DFT results

Crystal & Space group & Method & Remark & Energy of formation [eV per atom] \\
\hline
As4Cl4P2Sr3 & #156 & DFT (LDA) & doubtful: it includes the strain energy of another functional's geometry & -0.91 \\
HfS6TiZr & #156 & MACE-MPA-0 (machine-learned potential) & - & -1.21 \\
NbO4Sc & #115 & DFT-PBEsol & - & -3.06 \\
Co3NiSi4 & #146 & DFT (LDA) & doubtful: it includes the strain energy of another functional's geometry & -0.70 \\